Simulation summary

r2SCAN ΔSCF run on β-Ga2O3 (C2/m), N on O's site next to interstitial Li, charge 0, on the O site with 4 Ga at 1.87 to 2.07 Å, atom: Ga with 5 O at 1.89 to 2.20 Å, 1 N at 1.91 Å and 1 Li at 2.30 Å, 1.9 Å from the defect (remark: such values missed their lab check, which had only other elements) finished: Ga 2p BE shift referenced to the same crystallographic site in the pristine host = -0.15 eV, Ga 2p core-level binding energy shift relative to the average over Ga sites in the perfect crystal = -0.19 eV, initial-state component of the gallium 2p XPS chemical shift, referenced to the same crystallographic site in the defect-free host = 0.04 eV, final-state contribution to the Ga 2p core-level shift relative to the same site in the perfect crystal = -0.19 eV
HSE06 ΔSCF on r2SCAN geometries run on amorphous In-Ga-O with In:Ga = 1:2, Ga atom (neighbours O at 1.84, 1.92, 1.96 and 2.21 Å; H at 1.58 Å; nearest metal Ga at 3.14 Å; 1.58 Å from the defect) at an O vacancy holding two H (charge 0; as two H on metals; the missing O was bonded to 2 In and 1 Ga; nearest metals Ga at 1.9 Å, Ga at 2.7 Å, In at 2.9 Å, Ga at 3.2 Å and In at 3.3 Å) (remark: not checked against measurements; a learned potential made the glass) finished: Ga 2p core-level shift (CLS) from the mean Ga binding energy in the pristine film = -0.80 eV
LAK ΔSCF on r2SCAN geometries run on amorphous Ga-Zn-O with Ga:Zn = 5:1, Ga atom (with a share of the trapped electrons; neighbours O at 1.84, 1.90 and 1.91 Å; nearest metal Ga at 2.44 Å; 4.29 Å from the defect) at interstitial H (charge -1; as a hydroxyl; nearest metals Ga at 2.2 Å, Zn at 2.5 Å, Ga at 2.5 Å, Ga at 2.7 Å and Ga at 3.1 Å) (remark: not checked against measurements; a learned potential made the glass; metals trap two of the electrons; includes a lasting rearrangement of the glass; without the cell's charged background, about 0.2 eV higher per unit of positive charge) finished: Ga 2p core-level shift (CLS) from the mean Ga binding energy in the pristine film = -1.29 eV
r2SCAN ΔSCF run on amorphous Ga-Zn-O with Ga:Zn = 2:1, Ga atom (with a share of the trapped electrons; neighbours O at 1.88 and 1.89 Å; nearest metal Ga at 2.59 Å; 4.17 Å from the defect) at interstitial H (charge -1; as a hydroxyl; nearest metals Ga at 2.2 Å, Ga at 2.2 Å, Zn at 2.4 Å, Ga at 2.9 Å and Ga at 3.1 Å) (remark: not checked against measurements; a learned potential made the glass; metals trap two of the electrons; without the cell's charged background, about 0.2 eV higher per unit of positive charge) finished: Ga 2p core-level shift (CLS) from the mean Ga binding energy in the pristine film = -0.27 eV
LAK ΔSCF on r2SCAN geometries run on amorphous In-Ga-O with In:Ga = 1:5, Ga atom (with a share of the trapped electrons; neighbours O at 1.91, 1.94, 2.09 and 2.25 Å; nearest metal Ga at 2.65 Å; 1.48 Å from the defect) at an O vacancy (charge 0; the missing O was bonded to 3 Ga; nearest metals Ga at 1.5 Å, Ga at 1.6 Å, Ga at 2.1 Å, Ga at 3.3 Å and Ga at 3.4 Å) (remark: not checked against measurements; a learned potential made the glass) finished: Ga 2p core-level shift (CLS) from the mean Ga binding energy in the pristine film = 0.02 eV